Calculated properties

According to DFT (r2SCAN), KGaSi3O8 feldspar (P-1, triclinic) has an electron effective mass of 0.51 electron masses.
At the DFT (r2SCAN) level, Lu5Ir4Si10 (P4/mbm) shows a formation energy of -0.92 eV per atom.
According to DFT (r2SCAN), CdC10N2H8Br2 (Cmmm, orthorhombic) has a r2SCAN gap without the coupling of 2.28 eV.
At the r2SCAN+rVV10 level, Sb2Br9 (P-3m1, trigonal) shows a plasma frequency of 1.57 eV, a rms Fermi velocity of 4.23 ×10⁵ m/s, a resistivity times mean free path of 90.9 ×10⁻¹⁶ Ω m², a lowest plasma frequency of 0.75 eV, a highest plasma frequency of 1.85 eV and a resistivity times mean free path along best axis of 66.2 ×10⁻¹⁶ Ω m².
At the r2SCAN shifted to the HSE06 gap level, MoN2 (P-6m2) shows a calculated onset above band gap of 0.61 eV, an onset of direct absorption at 10 per μm of 2.18 eV, a direct absorption at 589 nm of 9.2 per μm and an efficiency of an ideal solar cell 0.5 μm thick by direct absorption of 15.8 %.
According to DFT (r2SCAN), TiTaPdCu (P4mm, tetragonal) has a mean interband ε2 from 800 to 2500 nm of 25.
According to DFT (r2SCAN), PdGeIrO6 (P-31c, trigonal) has a volume of 10.3 Å³ per atom.
According to DFT (r2SCAN), BaIrAgGa2 (P4/mmm) has a states at the Fermi level per eV per atom of its element (Ba 5d) of 0.59, a states at the Fermi level per eV per atom of its element (Ir 5d) of 0.28, a states at the Fermi level per eV per atom of its element (Ag 4d) of 0.016, a states at the Fermi level per eV per atom of its element (Ga 4s) of 0.015 and a states at the Fermi level per eV per atom of its element (Ga 4p) of 0.20.
At the r2SCAN+U level, Mg2CrNb2O8 (C2/c) shows a largest spin moment within a sphere of 3.01 μB.
At the DFT (r2SCAN) level, Rb2BaBi2O7 (I4/mmm, tetragonal) shows an interband ε2 (3 eV) of 1.6 and an interband ε2 (5 eV) of 2.1.
According to DFT (r2SCAN), TaNb4Al (C2/m, monoclinic) has a mean Bader basin volume (Ta) of 19.0 Å³, a mean Bader basin volume (Nb) of 18.0 Å³ and a mean Bader basin volume (Al) of 15.9 Å³.
According to r2SCAN+U+rVV10, Rb4MnBr7 (C2/m) has a hole mass (at 14° from the normal to the bc plane) of 2.1 m_e, a hole mass (along b) of 20 m_e and a hole mass (at 14° from c) of 24 m_e.
At the DFT (r2SCAN) level, Na2Zn(SeO4)2·2H2O (P-1) shows an elastic constant (C44) of 25.5 GPa, an elastic constant (C55) of 23.1 GPa, an elastic constant (C66) of 21.2 GPa, an elastic constant (C14) of 4.0 GPa, an elastic constant (C15) of 0.8 GPa and an elastic constant (C16) of -11.6 GPa.
At the DFT (r2SCAN) level, InZrS2 (R3m) shows a quadrupole coupling size (Zr) of 9.58 MHz and a highest NQR line (Zr) of 2.87 MHz.
According to r2SCAN+rVV10, Ba2AgN (Cmcm) has an electrons per atom (filled shells, Ba 5p) of 5.9, a band centre from the Fermi level (filled shells, Ba 5p) of -13.21 eV, an electrons per atom (filled shells, Ag 4d) of 9.9, a band centre from the Fermi level (filled shells, Ag 4d) of -4.68 eV, an electrons per atom (filled shells, N 2p) of 4.7 and a band centre from the Fermi level (filled shells, N 2p) of -1.31 eV.
At the DFT (r2SCAN) level, Ti8GaGe2 (C2/m, monoclinic) shows an electrons per atom (filled shells, Ge 4s) of 1.4, a band centre from the Fermi level (filled shells, Ge 4s) of -9.29 eV, an electrons per atom (filled shells, Ge 4p) of 3.3 and a band centre from the Fermi level (filled shells, Ge 4p) of -3.20 eV.
According to DFT (r2SCAN), KLiBeCl4 (P21/m) has a nearest neighbours (Be–Cl) of 2.00 Å, a nearest neighbours (Li–Cl) of 2.38 Å and a nearest neighbours (K–Cl) of 3.19 Å.
According to DFT (r2SCAN), Ta5Pt3 (Cmmm, orthorhombic) has a volume of 16.7 Å³ per atom.
At the DFT (r2SCAN) level, Ca3PtIn3Ge2 (P-62m, hexagonal) shows a states at the Fermi level per eV per atom of its element (Ca 3d) of 0.18, a states at the Fermi level per eV per atom of its element (Pt 5d) of 0.074, a states at the Fermi level per eV per atom of its element (In 5s) of 0.046, a states at the Fermi level per eV per atom of its element (In 5p) of 0.26, a states at the Fermi level per eV per atom of its element (Ge 4s) of 0.006 and a states at the Fermi level per eV per atom of its element (Ge 4p) of 0.29.
At the r2SCAN+rVV10 level, La4SbS3 (Pmmm, orthorhombic) shows a nearest neighbours (La–S) of 2.91 Å and a nearest neighbours (La–Sb) of 3.04 Å.
At the DFT (r2SCAN) level, La2CuAlSe5 (Cmc2_1, orthorhombic) shows a bulk modulus of 64 GPa.
According to DFT (r2SCAN), Ni2Zn3Si (Fd-3m, cubic) has an elastic constant (C11) of 254 GPa, an elastic constant (C12) of 102 GPa and an elastic constant (C44) of 67.1 GPa.
At the r2SCAN+rVV10 level, Cs2Ta3Cl9 (C2/m) shows a mean Bader basin volume (Cs) of 37.2 Å³, a mean Bader basin volume (Ta) of 13.8 Å³ and a mean Bader basin volume (Cl) of 29.2 Å³.
At the DFT (r2SCAN) level, KCuZnS2 (Cmme, orthorhombic) shows an electrons per atom (filled shells, S 3p) of 5.2 and a band centre from the valence band top (filled shells, S 3p) of -2.96 eV.
At the hybrid DFT (HSE06) level, CoV3O8 (P1) shows a calculated band gap of 2.18 eV.
According to r2SCAN+rVV10, RbP5 (Pmc2_1, orthorhombic) has an electron effective mass of 0.99 electron masses.
At the r2SCAN+rVV10 level, PdS2 (C2/m, monoclinic) shows an electrons per atom (filled shells, Pd 4d) of 8.9, a band centre from the valence band top (filled shells, Pd 4d) of -3.26 eV, an electrons per atom (filled shells, S 3p) of 4.3 and a band centre from the valence band top (filled shells, S 3p) of -4.63 eV.
According to DFT (r2SCAN), Ti5Rh3 (P4/mmm, tetragonal) has a reflectance (450 nm) of 50 %, a reflectance (550 nm) of 59 %, a reflectance (633 nm) of 58 % and a reflectance (650 nm) of 58 %.
According to DFT (r2SCAN), V3Co4Ga (P4/mmm, tetragonal) has a magnetic moment of 0.75 μB per atom.
According to r2SCAN+rVV10, TlCeTeS (R3m, rhombohedral) has a field gradient Vzz (Tl) of -3.83 ×10²¹ V/m², a field gradient's asymmetry (Tl) of 0.00, a field gradient Vzz (Te) of 5.63 ×10²¹ V/m², a field gradient's asymmetry (Te) of 0.00, a field gradient Vzz (S) of 0.76 ×10²¹ V/m² and a field gradient's asymmetry (S) of 0.00.
At the r2SCAN+rVV10 shifted to the HSE06 gap level, Li2SmHoTe4 (P2/m, monoclinic) (remark: 4f levels left out) shows a calculated onset above band gap of 1.24 eV, an onset of direct absorption at 10 per μm of 2.76 eV, a direct absorption at 589 nm of 0.12 per μm and an efficiency of an ideal solar cell 0.5 μm thick by direct absorption of 7.2 %.
According to r2SCAN+U, CuNi3O4 (Cmmm, orthorhombic) has a volume of 9.3 Å³ per atom.